First-principles data

Q: What does optB86b-vdW give for Sr<sub>2</sub>LaN<sub>2</sub> (strontium lanthanum nitride) [P-3m1]?
A: The heat of formation is -1.00 eV atom⁻¹.

Q: What does r2SCAN+rVV10, for the best-conducting or the mean polarisation give for KMo<sub>3</sub>Te<sub>3</sub> (potassium molybdenum telluride) [P6<sub>3</sub>/m] (wavelength: 633, thickness: 10)?
A: The energy of the lowest-lying plasmon mode for the most conducting or the mean polarization is 0.66 eV and the threshold energy for interband transitions to give ε″ = 1 (most conductive or averaged polarisation) is 1.37 eV.

Task: estimate the r2SCAN+rVV10 result for TiWSb<sub>2</sub>O<sub>8</sub> [P1].
Answer: magnetic moment per atom 0.00 μB/atom

Task: estimate the a learned potential, Reuss's bound at 300 K, on a structure that the potential relaxed and DFT didn't result for tetragonal B$_{2}$Ir$_{5}$Mg$_{2}$Zn [#127].
Answer: Reuss-averaged bulk modulus B<sub>R</sub> at room temperature (ML potential) 215.4 GPa

Task: estimate the r2SCAN+rVV10 with independent particles and HSE06's gap, at long wavelengths result for PbHg<sub>2</sub>Br<sub>3</sub>Cl<sub>3</sub> [R3] (gap: HSE06, wavelength: 589, thickness: 500).
Answer: static refractive index in the independent-particle approximation 2.21 and static birefringence Δn (IPA) 0.039

Q: What does r2SCAN+D4 give for Hg<sub>3</sub>SiO<sub>2</sub>F<sub>6</sub> [P-3m1]?
A: The ρ is 6.64 g cm⁻³ and the decomposition energy ΔE<sub>d</sub> (compound minus competing phases) is 50 meV/atom.

Task: estimate the r2SCAN+rVV10 result for Hf<sub>4</sub>Al<sub>3</sub> intermetallic [P6/mmm].
Answer: ħω_p (largest principal component) 4.76 eV and plasma frequency spread Δω<sub>p</sub> (max − min) 2.05 eV

Q: What does r2SCAN give for NiHfS<sub>2</sub> (nickel hafnium sulfide) [P6<sub>3</sub>mc] (temperature: 600, doping: 21)?
A: The electron transport effective mass at 600 K and a carrier density of 10²¹ cm⁻³ is 1.22 m₀, the n-type Fermi surface complexity factor N<sub>v</sub>*K* (10²¹ cm⁻³, 600 K) is 5.4, the (S²σ)_max for electron doping along the highest-PF axis (CRTA, τ = 10 fs, T = 600 K) is 73.6 μW/(cm K²), the conductivity effective mass m*<sub>c</sub> at 600 K for a hole concentration of 10²¹ cm⁻³ is 0.81 m₀, the maximum p-type power factor along the best axis at 600 K (τ = 10 fs) is 14.3 μW/(cm K²) and the dual-sign Seebeck coefficient at 600 K is -1 uV/K.

Q: What does r2SCAN+rVV10 give for Tl<sub>2</sub>Cu<sub>2</sub>HfTe<sub>4</sub> (thallium copper hafnium telluride) [C222] (temperature: 300)?
A: The r2SCAN BTE 4ph share of heat-carrying phonon scattering at room temperature is 32 % and the phonon mean free path at which the normalized cumulative κ<sub>L</sub> reaches 0.5 (BTE with r2SCAN, T = 300 K) is 3.0 nm.

Task: estimate the PBEsol result for BaAcTe<sub>2</sub> (barium actinium telluride) [P6<sub>3</sub>/mmc].
Answer: magnetic moment per atom 0.00 μB/atom

Task: estimate the HSE06 result for La<sub>2</sub>BiO<sub>4</sub>Cl [P4mm].
Answer: theoretical band gap 2.82 eV

Q: What does r2SCAN give for Li<sub>2</sub>Pd intermetallic [P6/mmm]?
A: The heat of formation is -0.35 eV atom⁻¹.

Q: What does r2SCAN give for LiGdIrH<sub>6</sub> (lithium gadolinium iridium hydride) [F-43m] (remark: the magnetic order is undecided)?
A: The largest local moment is 6.88 Bohr magnetons, the spontaneous magnetization is 0.00 T, the magnitude of the spin polarization at the Fermi level is 0.0 % and the energy gain of the FM state over the most stable alternative spin configuration is -4 meV per magnetic atom.

Task: estimate the r2SCAN result for BaCrH<sub>4</sub> (barium chromium hydride) [P4/mmm].
Answer: heat of formation -0.30 eV atom⁻¹

Q: What does HSE06 give for LaSBr [P2<sub>1</sub>/c]?
A: The theoretical min. direct gap is 3.78 eV.

Task: estimate the r2SCAN result for orthorhombic PSSe$_{2}$Tl [#65].
Answer: high-frequency dielectric constant 6.52